Formula; Space group; System; Functional; Result
GdYAl₂O₆; Pmn2₁; temperature: 300; r²SCAN; "proportion of heat-carrying phonon scattering due to four-phonon interactions in an r2SCAN BTE calculation at 300 K 3.4 %; phonon mean-free-path at a normalised accumulated thermal conductivity of 0.5 at 300 K (Peierls–Boltzmann equation, r²SCAN) 84.9 nm"
KSrBiTeO₆; P2₁; temperature: 300, bands: hse06, carriers: holes, doping: 19; strained cells' stresses (r2SCAN); P-wave modulus (AMSET input) 170 GPa
TlIn2S4; Fd-3m; (100) surface; r²SCAN; surface energy γ 0.27 J/m²
ZnPt₃O₄; P2/m; -; r²SCAN; electron-phonon resistivity at 300 K 8.3 μΩ·cm
HfBeGe; P-6m2; -; GGA-PBEsol; "density ρ 10.00 g cm⁻³; energy relative to competing phases -73 meV/atom; N(EF) 0.09 per eV per atom"
Cu3In; Pm-3m; -; r2SCAN+rVV10; B0 135 GPa
BaTa₃Nb₅O₁₄; Pmc2₁; -; r²SCAN; calculated band gap 0.49 eV
CaSn2O4; Imma; -; r2SCAN+rVV10; "density ρ 5.35 g cm⁻³; energy relative to competing phases 132 meV/atom; atomisation energy per atom 5.06 eV atom⁻¹"